Computed values

Ta4InTe4Se4 [F-43m] by GGA-PBE → theoretical band gap 0.0 eV
ilmenite-type MnSnO3 by mBJ → theoretical band gap 1.6 eV
Si2GeC [Cm] by r²SCAN → theoretical band gap 0.0 eV
Ge2Si [I-4m2], +2% biaxial strain in the (110) plane by PBE0@PBE → theoretical band gap 1.3 eV
alpha-BiFeO3, -0.5% uniaxial strain along [11-20] by GGA-PBE (remark: not the ground state) → theoretical band gap 0.0 eV
Al2Se3 [R-3c], on the lattice of Al2S3 by GW (G0W0 from PBE) → theoretical band gap 2.4 eV [lab value: unstrained Al2Se3 (α): band gap 3.1 eV]
CsTlCl3 [Fm-3m], -2% uniaxial strain along [111] by HSE06@PBE → theoretical band gap 1.6 eV [lab value: unstrained CsTlCl3 (perovskite): optical gap 2.5 eV (approximate value)]
K2TaAsO6 [Fm-3m] by HSE06@PBE → theoretical band gap 3.4 eV